Computed values

With rev-vdW-DF2, we obtain for a parallel bilayer of WSe2 sliding from AbA BcB to AbA CaC stacking (at -2% biaxial strain, sites lettered from the bottom, anions in capitals) (remark: not checked against measurements; sensitive to the choice of valence shells) a γDW (shear, Frenkel-Kontorova) of 0.981 eV/nm, a tensile domain wall energy (Frenkel-Kontorova model) of 1.529 eV/nm and a Frenkel–Kontorova width of a tensile-type domain wall of 6.95 nm.
Calculations on an antiparallel SnSe2 bilayer undergoing an interlayer translation from the AbC AcB to the AbC BaC registry (with +2% biaxial strain applied, stacking notation starts at the bottom, capitals mark anions) with optB86b-vdW (remark: not checked against measurements; sensitive to the choice of valence shells) yield a γDW (shear, Frenkel-Kontorova) of 0.822 eV/nm, a tensile domain wall energy (Frenkel-Kontorova model) of 1.312 eV/nm and a Frenkel–Kontorova width of a tensile-type domain wall of 4.27 nm.